Computed values

We ran LAK on r2SCAN geometries on an In atom (bonded to 4 O; 3.16 Å from the defect) at an O vacancy (charge +2; the missing O was bonded to 1 In, 1 Ga and 1 Zn; nearest metals Zn at 2.4 Å, In at 2.5 Å, Ga at 2.7 Å, Zn at 3.0 Å and In at 3.2 Å) in InGaZnO4 (amorphous, low density, 5.53 g/cm³) (remark: such values missed their lab check, which had only other elements; a learned potential made the glass) and found that its quadrupole coupling C_Q of ¹¹⁵In is 273 MHz.
We ran HSE06 ΔSCF on r2SCAN+rVV10 geometries on a C atom (in a molecule with no bond to the surface; bonded to 3 H and S) of intact adsorbed MeSO3H on (101)-oriented α-cristobalite SiO2 with a single-silanol surface concentration of 4.9 × 10¹⁴ cm⁻² (adsorbed at an areal density of 0.61/nm²) (remark: not checked against measurements) and found that its core-level C 1s binding-energy shift (relative to C bonded to 3 H and S in gaseous MeSO3H) is -0.84 eV.